crystal & space group & method & remark & result \\
\hline
Mg(10$\bar{1}$1) [P6$_3$/mmc] contact on RbDyS$_2$(10$\bar{1}$4) [R$\bar{3}$m] & - & r²SCAN+rVV10 with HSE06 band edges & this method failed a lab check: a barrier's change between two metals on one substrate; 4f levels left out & electron injection barrier 0.447 eV; hole injection barrier 2.69 eV \\
yttrium hafnium nitride Y$_5$Hf$_3$N$_8$ & R$\bar{3}$m & DFT-r2SCAN & - & heat of formation -2.0 eV/atom \\
Zr2Ni2Si3 & C2/m & DFT-r2SCAN & - & ρ 5.97 g/cm³; energy relative to competing phases 158 meV atom⁻¹; energy of cohesion 5.68 eV/atom; total DOS at the Fermi energy 0.49 per eV per atom \\
P6422 TaSi2(0001) on Fm-3m RbH(100) & - & r²SCAN+rVV10 with HSE06 band edges & this method failed a lab check: a barrier's change between two metals on one substrate & electron injection barrier 0.573 eV; hole injection barrier 3.33 eV \\
V(111) [Im$\bar{3}$m] deposited on InSe(0001) [P$\bar{6}$m2] & - & r²SCAN+rVV10 & - & closest atomic contact across the interface 2.44 Å; interfacial dipole shift -1.56 eV \\
junction between AlAsSb (Sb fraction 0.8125) and GaSb grown on GaSb(001) & - & HSE06 + SOC & - & conduction band step from AlAs$_{0.1875}$Sb$_{0.8125}$ to GaSb -0.318 eV; valence band step from GaSb to AlAs$_{0.1875}$Sb$_{0.8125}$ -0.534 eV; computed energy gap of AlAs$_{0.1875}$Sb$_{0.8125}$ 1.44 eV; computed energy gap of GaSb 0.589 eV \\
LaZn(100) [Pm$\bar{3}$m] deposited on Sr$_3$SiO(010) [Pnma], fit 3 & - & r²SCAN+rVV10 & - & closest atomic contact across the interface 2.13 Å; interfacial dipole shift 1.63 eV \\
FeZn intermetallic & P4/mmm & DFT-r2SCAN & - & elastic shear modulus 55 GPa; E 147 GPa \\